Task: estimate the optB88-vdW on rev-vdW-DF2 geometries result for an ordered monolayer of the alcohol C18H38O (R-OH → RO* + ½ H2, R = octadecyl) on bare (110) surface of NiAl (surface density 3.46 molecules per nm², 2 in each cell) (remark: not checked against measurements).
Answer: reaction energy per molecule (from the uncoated surface and the gas, negative if favourable) -3.01 eV

Task: estimate the rev-vdW-DF2 result for the band of the scissor of NH2 bonded to Si (one mode per cell) at the reacting site after the step N-Hf(NH2)(NMe2)2* + NH3 → N-Hf(NH2)2(NMe2)* + HNMe2 (earlier: Hf(NMe2)4 binds at N-H and loses NMe2 as HNMe2, then NH3 replaces the grafted group's NMe2 with NH2, releasing HNMe2) on (0001) face of beta-Si3N4 carrying 6.0 NH2 sites and 6.0 NH sites per nm² (simulation cell of 1.5 nm²) (remark: such values missed their lab check in r2SCAN+rVV10; the product may have lower forms).
Answer: harmonic wavenumber 1497 cm-1

Task: estimate the HSE06 result for interstitial Fe in Ta3N5 (space group Cmcm) (remark: a lower state may be missing; a further charge may be stable; this method missed its lab check).
Answer: lowest stable charge 0.00 e

Task: estimate the RPBE//rev-vdW-DF2 result for SiH2I adsorbed on Si-terminated NbSi2(10-12) precovered with 3.9 N(CH3)2 per nm² (1.53 nm² cell) (remark: the same calculation in rev-vdW-DF2 missed its lab check on clean surfaces; the layer rearranges into a higher form than its reference, and a lower one may exist).
Answer: formation energy (against SiH4(g), HI(g) and H2(g)) -0.10 eV

Q: What does r2SCAN+rVV10 give for SiH2Cl2(ads) on bare monoclinic-phase WO3(001) (adsorbed without dissociation, 0.92/nm²) (remark: not checked against measurements; at best metastable, as a reacted form is lower in r2SCAN+rVV10)?
A: The adsorption energy (negative if bound) is -0.62 eV.

Q: What does r2SCAN molecular dynamics give for the recoil ejection of AlF3 from the surface of fluorinated α-Al2O3(1-102), with 8.2 terminal F and 8.2 bridging F per nm² (kick along the outward normal to the group AlF3 as a whole with ligands that it shared with its neighbours, which has 3 Al-O and 4 F-Al bonds to the surface and whose Al lies 1.57 Å below the highest atom, 1.22 nm² cell at 0 K, one trajectory after a recoil of 9.952 eV) (remark: may be off, as the trajectory didn't conserve energy well)?
A: The greatest force pulling the AlF3 back is 6.26 eV/Å, the rise of the AlF3 at the greatest force is 0.740 Å, the angle of its flight from the normal (as the AlF3 comes clear) is 23 degrees, the kinetic energy of its lateral motion (as the AlF3 comes clear) is 0.08 eV, the kinetic energy of its rotation and vibration (as the AlF3 comes clear) is 1.15 eV and the kinetic energy of the slab (as the AlF3 comes clear) is 1.97 eV.

Task: estimate the r2SCAN result for the Re_Zr defect in HZO (space group Cmmm, no. 65).
Answer: Bader charge of the Re atom (defect charge +3) 3.14 e, Bader charge of the Re atom (defect charge +2) 2.88 e, Bader charge of the Re atom (defect charge +1) 2.62 e, Bader charge of the Re atom (defect charge 0) 2.31 e, Bader charge of the Re atom (defect charge -1) 1.91 e and Bader charge of the Re atom (defect charge -2) 1.63 e

Task: estimate the HISS result for nitrogen vacancy near the Si3N4/GaN(1-100) interface (distance to interface 2 = 3.5 Å, in a-Si3N4, Si coordination number 3) (remark: one site in one model; a metastable level in HSE06; the defect moves or rebonds away from this site; the same calculation in HSE06 missed its lab check).
Answer: transition level above valence band of GaN (0/-1) 3.24 eV

Task: estimate the RPBE//rev-vdW-DF2 result for the reaction Pt(CH2CHCH2)2* → Pt(CH2CHCH2)(CH2CHCH)* + H* on Si-terminated PtSi(011) (axes b < a < c) precovered with 15.8 Si per nm² (A = 1.58 nm²) (remark: the surface itself rearranges; the layer rearranges into a higher form than its reference, and a lower one may exist; the search may have missed a lower arrangement of the layer).
Answer: activation barrier from the adsorbed reactant 1.54 eV and energy of the transition state relative to the gas-phase reactant -0.02 eV

Task: estimate the rev-vdW-DF2 result for the band of the N-C stretch of CH3 bonded to N (mixed with the C-C stretch of CH3 bonded to C; rock of CH3 bonded to C; one mode per cell) at the reacting site after the step Ge-H* + Hf(NEtMe)4 → Ge-NEtMe* + HfH(NEtMe)3 on Ge(100)-(2×1):H with one H bonded to each Ge of every dimer (simulation cell of 1.3 nm²) (remark: the product may have lower forms).
Answer: harmonic wavenumber 974 cm-1

Task: estimate the PBE0-D3(BJ)//ωB97X-D3(BJ) result for the Ga(CH2)(CH3)2···OH product complex formed by gas-phase abstraction from Ga(CH3)3 by atomic oxygen (2S+1 = 3) (remark: not checked against measurements).
Answer: enthalpy at 298 K relative to the separated reactants -164.6 kJ/mol

Task: estimate the rev-vdW-DF2 result for the band of the antisymmetric Si-H stretch of SiH2 bonded to C and Si (one mode per cell) at the reacting site after the step SiH3CH3(g) → SiH2CH3* + H* (at an adatom and the nearest rest atom (bare Si and bare Si)) on clean Si(111)-2×2 with adatoms (simulation cell of 1.5 nm²) (remark: not checked against measurements; the product may have lower forms).
Answer: infrared intensity (per cell, field normal to the surface) 0.1 km/mol

Q: What does HSE06 give for an N dangling bond (backed by two Ga and one Al) with Se in place of the N near the interface of Al2O3 on Al0.25Ga0.75N(0001) (1.3 Å deep in Al0.25Ga0.75N, interface 2, N-face (000-1) Al0.25Ga0.75N/Al2O3) (remark: one site in one model; this method missed its lab check)?
A: The isotropic Se-77 hyperfine coupling of the atom with the most spin (charge state +1) is 27.5 MHz.

Q: What does rev-vdW-DF2 give for an ordered monolayer of the carboxylic acid C19H38O2 (R-COOH → RCOO* + ½ H2, R = octadecyl) on bare (100) surface of TiN (remark: this kind of calculation missed its lab check)?
A: The packing density with the lowest energy per molecule (out of 3.2, 3.74 and 4.48) is 4.48 molecules/nm².

Q: What does LC-ωPBE-D3(BJ)/SMD//B3LYP-D4 give for Si-H oxidation of SiF3-H by H2SO5(aq) (3 additional explicit water molecules, 1 M preassociated etchant, stepwise oxidation) (remark: this method missed its lab check; the change with temperature is unreliable)?
A: The log10 of the Eyring rate per bond in s⁻¹ (80 °C, 1 mol/L of preassociated etchant) is -6.0 and the log10 of the Eyring rate per bond in s⁻¹ (130 °C, 1 mol/L of preassociated etchant) is -4.7.

Q: What does HSE06 on r2SCAN geometries give for an O atom (bonded to 3 Ga; 2.41 Å from the defect) at an O vacancy holding one H (charge -1; as H on metal; the missing O was bonded to 3 Ga; nearest metals Ga at 1.5 Å, Ga at 1.5 Å, Ga at 1.8 Å, Ga at 3.3 Å and Ga at 3.5 Å) in amorphous ternary oxide containing gallium and zinc in a mole ratio of 5 to 1 (remark: such values missed their lab check; a learned potential made the glass; metals trap two of the electrons)?
A: The quadrupole coupling C_Q of ¹⁷O is 6.44 MHz.

Task: estimate the PBEsol result for perovskite BaTiO3:Nd,Al (6 Nd_Ba + 6 Al_Ti per 8 f.u.) (one quasi-random cell, stress-free, space group Ama2, pseudocubic axes a ≤ b ≤ c, single domain at 0 K and fixed strain) (remark: the same calculation in r2SCAN+rVV10 missed its lab check; its symmetry isn't settled; one mode may be slightly unstable).
Answer: mean static permittivity 36.8, static permittivity along a 37.4, lower bound on the static permittivity along b 33 and lower bound on the static permittivity along c 33.0

Q: What does LC-ωPBE-D3(BJ)/SMD//B3LYP-D4 with no outer waters give for the aqueous conversion of [Y(C2O4)(OH)(H2O)5] (dodecahedral, singlet, ligand bound by 2 carboxyl O) to [Y(C2O4)(OH)(H2O)3] (trigonal prismatic, singlet, ligand bound by 2 carboxyl O) (balanced by liquid water; ligand, in any protonation state: oxalate) (remark: not checked against measurements)?
A: The standard Gibbs energy change at 25 °C is -3.5 kJ/mol.

Q: What does r2SCAN give for an O atom (bonded to 3 Ga; 3.88 Å from the defect) at an O vacancy with one H 2.1 Å away (charge -1; as H on metal; the missing O was bonded to 3 Ga; the metals nearest to the vacant site are Ga at 1.4 Å, Ga at 1.6 Å, Ga at 2.2 Å, Ga at 3.2 Å and Ga at 3.6 Å) in amorphous-phase Ga2O3 (remark: not checked against measurements; a learned potential made the glass; metals trap two of the electrons; without the cell's charged background, about 0.2 eV higher per unit of positive charge; with the core hole its sign may differ)?
A: The initial-state O 1s binding-energy shift (relative to its element's mean in the defect-free film) is 0.15 eV and the initial-state O 1s binding-energy shift (relative to the same atom without the defect) is -0.12 eV.

Q: What does HSE06 on r2SCAN geometries give for an O atom (bonded to 2 In and 2 Zn; 2.86 Å from the defect) at an O vacancy (charge 0; the missing O was bonded to 4 Zn; nearest metals Zn at 1.6 Å, Zn at 1.7 Å, Zn at 1.8 Å, Zn at 2.5 Å and In at 3.0 Å) in amorphous ternary oxide containing indium and zinc in a mole ratio of 1 to 5 (remark: such values missed their lab check; a learned potential made the glass; it may ionize in a larger cell)?
A: The quadrupole coupling C_Q of ¹⁷O is 2.88 MHz.

Task: estimate the r2SCAN result for a Zn atom (neighbours O at 1.91, 2.23 and 2.26 Å; H at 1.73 Å; nearest metal Ga at 2.91 Å; 1.73 Å from the defect) at an O vacancy holding two H (charge 0; as two H on metals; the missing O was bonded to 1 In, 1 Ga and 1 Zn; nearest metals Zn at 2.1 Å, Ga at 2.2 Å, In at 2.6 Å, Ga at 2.8 Å and Zn at 3.1 Å) in amorphous phase of In-Ga-Zn-O with 1:4:1 cation stoichiometry (remark: such values missed their lab check; a learned potential made the glass).
Answer: quadrupole coupling C_Q of ⁶⁷Zn -34.4 MHz and field-gradient asymmetry η 0.88

Q: What does LDA on r2SCAN+rVV10 geometries give for a hexagonal wurtzite Al0.75Y0.25N(0001) slab between the Ta-terminated (111) surfaces of two TaC electrodes shorted together (8-cation-layer film, minority cations ordered in zigzag chains, NaCl-type TaC electrodes strained to the film's lattice, monodomain, sharp interfaces) (remark: the same calculation in r2SCAN+rVV10 missed its lab check; the electrode is strained by up to 6.2%; includes any change in the interface's bonding)?
A: The change in the electron barrier on polarization switching (pointing away from the electrode minus toward it) is -0.25 eV.

Q: What does ωB97X-D3(BJ) give for the abstraction reaction Pt(CH3)2(CO)2 + CH3 → Pt(CH2)(CH3)(CO)2 + CH4 in the gas phase?
A: The activation entropy at 298 K and 1 bar (from separated reactants, doublet path) is -133.8 J/(mol K) and the zero-point contribution to the activation enthalpy (from separated reactants, doublet path) is -2.0 kJ/mol.

Q: What does PBEsol give for F at the Σ9 (114)[1-10] symmetric tilt grain boundary in fcc Cu (one solute atom per 1.08 nm²) (remark: only its sign in r2SCAN was checked against measurements)?
A: The Rice-Wang change in the work of separation per solute atom (negative if embrittling) (solute left where the cleavage finds it) is -1.90 eV.